DFT results

cubic AlScYAg [F-43m] / SevenNet-0 (machine-learned potential) / lowest optical phonon at the zone centre (negative if imaginary): 91.36 cm⁻¹